First-principles data

formula  space group  functional  remark  mixing energy relative to YCo and LuCo in the Cmcm structure [meV per atom]
YLuCo2  Pm  MS-B86bl  doubtful: it includes the strain energy of another functional's geometry  2.709